Calculated properties

Within r2SCAN, a neutral Mg vacancy (next to 12 Cu, 1 Mg and 3 Y) in triclinic Mg3YCu8 [No. 1] (36-atom supercell, elemental reference states) is found to have an energy of formation of 1.1 eV.
Within PBEsol, a neutral Al-on-Pd antisite in tetragonal Ca3Pd4Al4 [No. 121] (33-atom supercell, elemental reference states) is found to have an energy of formation of 1.4 eV.
Within PBEsol, a neutral N vacancy (next to 2 Ti and 4 Zr) in tetragonal ZrTi2N3 [No. 139] (30-atom supercell, elemental reference states) is found to have an energy of formation of 3.2 eV.
A neutral Hf vacancy in monoclinic Hf2SnGeO8 [No. 12] (36-atom supercell, elemental reference states) was studied in HSE06 (remark: doubtful: it includes the strain energy of another functional's geometry), where its energy of formation equals 17.7 eV.
A neutral Ta vacancy (site 2 of 3) in monoclinic Ta5WC6 [No. 12] (36-atom supercell, elemental reference states) was studied in HSE06 (remark: doubtful: it includes the strain energy of another functional's geometry), where its energy of formation equals 3.5 eV.
Within r2SCAN, a neutral Cu vacancy (5-fold site) in tetragonal Ca2Cu3NiAs4 [No. 115] (30-atom supercell, elemental reference states) is found to have an energy of formation of 0.2 eV.
Within r2SCAN, a neutral Rh vacancy in orthorhombic YRhGa [No. 62] (24-atom supercell, elemental reference states) is found to have an energy of formation of 2.0 eV.
Within r2SCAN+SOC, a neutral Ru-on-Sn antisite in tetragonal ZrRu2Sn [No. 123] (32-atom supercell, elemental reference states) is found to have an energy of formation of 2.2 eV.
Neutral Kr in an interstitial position in tetragonal IrAl5 [No. 140] (24-atom host supercell, Ir-rich regime) was studied in HSE06 (remark: doubtful: it includes the strain energy of another functional's geometry), where its energy of formation equals 6.7 eV.
A neutral Pt-on-Hf antisite in trigonal Hf3Pt2NiAl3 [No. 157] (27-atom supercell, elemental reference states) was studied in AM05 (remark: doubtful: it includes the strain energy of another functional's geometry), where its energy of formation equals 1.2 eV.
Within r2SCAN, a neutral Mg vacancy (8-fold site) in triclinic Mg10LaPd2 [No. 2] (26-atom supercell, elemental reference states) is found to have an energy of formation of 0.9 eV.
A neutral As vacancy (site 3 of 4) in triclinic Zr7As4 [No. 2] (44-atom host supercell, Zr-rich regime) was studied in PET-OMAD-S (machine-learned potential), where its energy of formation equals 1.4 eV.
Within HSE06, a neutral H interstitial in BaSrAl4O8 [Imm2] (28-atom cell, from the pure elements) (remark: doubtful: it includes the strain energy of another functional's geometry) is found to have an energy of formation of 2.9 eV.
Within PBEsol, a neutral Ca vacancy in rhombohedral CaMg2LaAg4 [No. 166] (32-atom supercell, elemental reference states) is found to have an energy of formation of 1.3 eV.
A neutral Si vacancy (5-fold site) in tetragonal UCu2Si2 [No. 129] (30-atom supercell, elemental reference states) was studied in PBEsol, where its energy of formation equals 2.3 eV.
Within HSE06, a neutral Ga-on-Sb antisite in tetragonal Ni5Ga2Sb [No. 139] (32-atom supercell, elemental reference states) (remark: doubtful: it includes the strain energy of another functional's geometry) is found to have an energy of formation of -0.2 eV.
A neutral Ga vacancy (site 4 of 7) in trigonal Ga7AlSe6S2 [No. 156] (48-atom supercell, elemental reference states) was studied in rVV10, where its energy of formation equals 2.6 eV.
A neutral Sc-on-La antisite in LaScPd6 [P4/mmm] (32-atom cell, from the pure elements) was studied in r2SCAN+SOC, where its energy of formation equals -0.1 eV.
A neutral Rb vacancy (6-fold site) in monoclinic Rb4NiO4 [No. 12] (36-atom supercell, elemental reference states) was studied in HSE06 (remark: doubtful: it includes the strain energy of another functional's geometry), where its energy of formation equals 2.5 eV.
Within HSE06, a neutral Pd vacancy in cubic Nb3Pd [No. 223] (32-atom host supercell, Nb-rich regime) (remark: doubtful: it includes the strain energy of another functional's geometry) is found to have an energy of formation of 3.4 eV.
Within rMS-RPBEl, a neutral Ni vacancy (site 2 of 3) in hexagonal ScNi7 [No. 187] (24-atom host supercell, Sc-rich regime) (remark: doubtful: it includes the strain energy of another functional's geometry) is found to have an energy of formation of 0.9 eV.
Within PET-OMAD-S (machine-learned potential), a neutral Ru-on-Nb antisite in Nb2MoRu9 [P4/mmm] (48-atom cell, from the pure elements) is found to have an energy of formation of 1.1 eV.
A neutral Ge vacancy (site 2 of 4) in monoclinic Sn5Ge7 [No. 3] (24-atom host supercell, Sn-rich regime) was studied in PET-OMAD-S (machine-learned potential), where its energy of formation equals 1.4 eV.
Within SCAN+rVV10, neutral B in an interstitial position in hexagonal Y8Ru [No. 189] (27-atom host supercell, Y-rich regime) (remark: doubtful: it includes the strain energy of another functional's geometry) is found to have an energy of formation of 0.1 eV.
Within LDA, a neutral Co-on-Mo antisite in cubic MoCo2Al [No. 225] (32-atom supercell, elemental reference states) (remark: doubtful: it includes the strain energy of another functional's geometry) is found to have an energy of formation of 0.2 eV.
Neutral B in an interstitial position in tetragonal Nb3Pd2 [No. 139] (25-atom host supercell, Pd-rich regime) was studied in SevenNet-l3i5 (machine-learned potential), where its energy of formation equals 0.0 eV.
A neutral C vacancy in hexagonal Zr4C2SiSn [No. 187] (32-atom supercell, elemental reference states) was studied in LDA (remark: doubtful: it includes the strain energy of another functional's geometry), where its energy of formation equals 3.3 eV.
The neutral Mg self-interstitial in trigonal Mg3CuAl3Ge2 [No. 157] (27-atom supercell, elemental reference states) was studied in PET-MAD-S 1.6 (machine-learned potential) (remark: doubtful: a label or description may not fit the structure that was computed), where its energy of formation equals 2.5 eV.
The neutral Hg self-interstitial in cubic YbHg [No. 221] (32-atom host supercell, Yb-rich regime) was studied in r2SCAN+D4 (remark: doubtful: it includes the strain energy of another functional's geometry), where its energy of formation equals 3.4 eV.
A neutral Se vacancy (site 1 of 2) in triclinic Y6GeP2Se3 [No. 2] (36-atom supercell, elemental reference states) was studied in PBEsol (remark: doubtful: it relaxed to a cell whose proportions differ from the given one's by over 8%), where its energy of formation equals 4.3 eV.
A neutral Rb vacancy in tetragonal RbKMg2Bi2 [No. 99] (24-atom supercell, elemental reference states) was studied in PBEsol, where its energy of formation equals 1.7 eV.
Within PBEsol, a neutral Zr vacancy in hexagonal CaZr2Zn6 [No. 191] (27-atom supercell, elemental reference states) (remark: doubtful: the cell's symmetry or starting geometry may have kept it from a lower structure) is found to have an energy of formation of 2.9 eV.